First-principles data

r2SCAN predicts that the 193Ir Mössbauer parameters of Ba₂Ir₄Sn₃Sb in P4̄m2, tetragonal has an average isomer shift relative to Ir metal of -0.29 mm/s.

r2SCAN predicts that LaAsO₃ in P2₁/c, monoclinic has a valence-band separation Ev1 − Ev2 of 0.00 eV.

r2SCAN gives ZrTa2Ga2 in P4/mbm a real part of the dielectric function at 633 nm of 4.8 and an imaginary part of the dielectric function at 633 nm of 16.

r²SCAN+rVV10 predicts that Fr₂VSeS₂ in C2/m, monoclinic has a valence-band separation Ev1 − Ev2 of 1.01 eV.

r²SCAN+rVV10 predicts that Cs₂Sr₂BiP in P4mm, tetragonal has a ΔEf of -0.90 eV/atom.

r²SCAN+rVV10 predicts that Mg(AsF₆)₂ in P1̄, triclinic has a mean Bader atomic volume of magnesium of 4.6 Å3, a mean Bader atomic volume of arsenic of 5.1 Å3 and a mean Bader atomic volume of fluorine of 13.4 Å3.

r2SCAN gives RbAg₂ZnF₅ in Immm, orthorhombic an average partial charge on rubidium by Bader partitioning of 0.90 e, an average partial charge on silver by Bader partitioning of 0.77 e, an average partial charge on zinc by Bader partitioning of 1.50 e and an average partial charge on fluorine by Bader partitioning of -0.79 e.

r2SCAN gives Pd₄PtBi₂ in C2/m, monoclinic a plasma energy ħω_p of 4.23 eV, a Fermi-surface rms average of vF of 5.77 ×10⁵ m/s, a product of electrical resistivity ρ and carrier mean free path λ of 17.3 ×10⁻¹⁶ Ω m², a minimum plasma energy ħω_p of 3.61 eV, a highest plasma frequency ωp in any direction of 5.23 eV and a resistivity–mean free path product along the best axis of 12.3 ×10⁻¹⁶ Ω m².

r2SCAN predicts that Ba₂Ni₂In₃ in C2/m, monoclinic has a plasma energy ħω_p of 3.03 eV, a Fermi-surface rms average of vF of 3.86 ×10⁵ m/s, a product of electrical resistivity ρ and carrier mean free path λ of 22.9 ×10⁻¹⁶ Ω m², a minimum plasma energy ħω_p of 2.49 eV, a highest plasma frequency ωp in any direction of 3.58 eV and a resistivity–mean free path product along the best axis of 17.6 ×10⁻¹⁶ Ω m².

r²SCAN+rVV10 gives MnSn2SbS5 in Cmc21 a Fermi-level DOS projected onto Mn 3d orbitals (per eV per Mn atom) of 0.22, a Fermi-level DOS projected onto Sn 5s orbitals (per eV per Sn atom) of 0.056, a Fermi-level DOS projected onto Sn 5p orbitals (per eV per Sn atom) of 0.032, a Fermi-level DOS projected onto Sb 5s orbitals (per eV per Sb atom) of 0.040, a Fermi-level DOS projected onto Sb 5p orbitals (per eV per Sb atom) of 0.024 and a Fermi-level DOS projected onto S 3p orbitals (per eV per S atom) of 0.13.

r2SCAN predicts that Mn₄Au₂CN in P3̄m1, trigonal has a plasma energy ħω_p of 3.05 eV, a Fermi-surface rms average of vF of 3.70 ×10⁵ m/s, a product of electrical resistivity ρ and carrier mean free path λ of 22.1 ×10⁻¹⁶ Ω m², a minimum plasma energy ħω_p of 2.22 eV, a highest plasma frequency ωp in any direction of 3.39 eV and a resistivity–mean free path product along the best axis of 18.1 ×10⁻¹⁶ Ω m².

r2SCAN gives MgSnSi4O10 in P4/ncc a 2p orbital population per O atom (occupied states) of 5.2 and a mean energy of the filled oxygen 2p states measured from the valence band edge of -3.94 eV.